Simulation summary

At the DFT (r2SCAN) level, Bi1 Ir1 Sb1 [P21/c, #14] shows a spectral position of the reflectivity minimum of 580 nm and a reflectivity at the dip of 49 %.
According to DFT (r2SCAN), Ge1 Pd2 Tb1 [Pnma, #62] has a second-order elastic constant C44 of 37.4 GPa, a second-order elastic constant C55 of 54.6 GPa and a second-order elastic constant C66 of 51.2 GPa.
At the DFT (r2SCAN) level, Au1 In1 La1 [Pnma, #62] shows a spectral position of the reflectivity minimum of 740 nm and a reflectivity at the dip of 51 %.
According to DFT (r2SCAN), Sr3Pd6PtB2 [R-3m] has a CIE 1976 lightness of 77, a color coordinate a* of 0.00, a CIE b* of 2 and a chroma (C*ab) of 2.